Calculated properties

monoclinic Zr8N7 [C2/m, no. 12], neutral vacant N site (site 2 of 4), in the zirconium-rich limit, using a cell of 30 atoms by BLYP (remark: doubtful: it includes the strain energy of another functional's geometry) -> ΔEf -0.1 eV
monoclinic HfZr2TaSe8 [C2/m, no. 12], neutral Zr interstitial, 24 atoms per supercell, pure elements as reference by MACE-MPA-0 (machine-learned potential) (remark: doubtful: it includes the strain energy of another functional's geometry) -> ΔEf -1.8 eV
MgCd3Te4 [I-42m], neutral O interstitial, 40-atom cell, from the pure elements by MACE-MPA-0 (machine-learned potential) -> ΔEf -0.8 eV
Rh2Ga5 [P-1], neutral Ga-on-Rh antisite, 28-atom cell, Rh-rich by GGA-PBEsol -> ΔEf 3.3 eV